ordered HgSe0.2Te0.8 (Cm) | r2SCAN | minimum interatomic distance 2.678 Å
Ta2PdSe6 (C2/m) | HSE06 | near-Fermi-level density of states (DOS, window half-width ≈ 0.4 eV) 0.121 states/eV per atom
La3NiSn (P63/mmc), point defect Cd_Sn, 1/6 substitution | r2SCAN | cell length a 7.887 Å | length of lattice vector c 5.383 Å | average bond length at the dopant site (12 nearest neighbors) 3.803 Å | relative change in mean atomic volume 1.315 %
Co3Ni3Cu (R3m), point defect Fe_Co (next to 9 Co and 3 Cu), doped with 8.33% iron | PBEsol | cell length a 2.454 Å | length of lattice vector c 42.38 Å | average bond length at the dopant site (12 nearest neighbors) 2.467 Å | relative change in mean atomic volume 0.041 %
Mg2SnSiN4 (P21), point defect As_N (site 4 of 4), 1/16 substitution | HSE06 | cell length a 5.674 Å | cell length b 5.199 Å | length of lattice vector c 6.856 Å | average distance from the dopant site to its nearest neighbor 2.260 Å | relative change in mean atomic volume 4.776 %
RhPt2Ni2Al5 (P4/mmm), (110) facet, t_film = 4.2 Å | PBEsol | near-Fermi-level density of states (DOS, window half-width ≈ 0.2 eV) 0.612 states/eV per atom
Mg2Zn2Al, slab model of the (100) surface, thickness t ≈ 13 Å (ordered-cell indices) | PBEsol | cell length a 4.132 Å | cell length b 6.594 Å | mean nearest-neighbour distance 2.610 Å | vertical distance between the top and bottom atoms 11.77 Å
ordered Ba0.25Sr0.75S (P4/mmm), neutral point defect V_S (next to 6 Sr), supercell size: 32 atoms | PBEsol (remark: doubtful) | total spin moment ms of the cell 0.370 μB | maximum site-projected spin moment 0.010 μB
Cd3Hg2S2Te3 (Cm), (010) facet, t_film = 6.6 Å | HSE06 | ionization energy 5.87 eV
ZrTi2VN4 (F222), neutral Ti vacancy (site 2 of 2), 32-atom cell | MS-PBEl | near-Fermi-level density of states (DOS, window half-width ≈ 0.4 eV) 0.309 states/eV per atom | spin polarization near the Fermi level 6.49 % | total spin moment ms of the cell 0.917 μB | maximum site-projected spin moment 1.897 μB
AgBGeO4 (I-4), Zn substituting for B, 1 in 4 | r2SCAN | total spin moment ms of the cell 1 μB | maximum site-projected spin moment 0.138 μB
YSc3Al2N6 (C2/m), neutral N vacancy (next to 2 Al and 4 Sc), 36-atom cell | PBEsol | calculated largest energy gap near the Fermi level 0.389 eV | calculated gap between the highest occupied and lowest unoccupied levels 0.000 eV